Calculated properties

AlN (aluminum nitride), sulfur substitutional on nitrogen (SN), charge 0, spin 1/2, about Cs symmetry, nucleus: Al with 4 N at 1.88 to 1.91 Å, 3.26 Å from the atom with the most spin
functional: PBEsol on HSE06 geometries
quadrupole coupling constant C_Q(²⁷Al): -2.05 MHz
spin density integrated over the atom's Voronoi cell: 0.013 electrons

α-Al₂O₃ (No. 167), osmium substitutional on aluminum (OsAl), charge 0, spin 1/2, about C3 symmetry, nucleus: Al with 6 O at 1.85 to 1.97 Å, 2.81 Å from the atom with the most spin, mean of 3 alike
functional: DD-PBE0 on HSE06 geometries
quadrupole coupling constant C_Q(²⁷Al): -1.81 MHz
spin density integrated over the atom's Voronoi cell: 0.001 electrons